We ran PBEsol+U on cobalt metaborate in C2/c (↑↓↑↓ spin order) and found that its magnetic moment is 0.00 μB/atom.